Be4S3O (space group #38) / HSE06 (remark: doubtful: the cell and its end members may not have kept one structure) / ΔE_mix vs. P42/mnm BeO and P42/mnm BeS 200.5 meV per atom